Computed values

According to r2SCAN+rVV10, an SnS-type monolayer of SnSe (at +2% strain along the zigzag axis with the other axis held, uniform polarization reversal at fixed lattice, s is the path length over all atoms) (remark: not checked against measurements) has an energy at s = 0.1 Å relative to the initial state of 8.7 meV per 4-atom cell, an energy at s = 0.19 Å relative to the initial state of 27.9 meV per 4-atom cell, an energy at s = 0.3 Å relative to the initial state of 48.9 meV per 4-atom cell, an energy at s = 0.42 Å relative to the initial state of 60.4 meV per 4-atom cell and an energy at s = 0.52 Å relative to the initial state of 61.1 meV per 4-atom cell.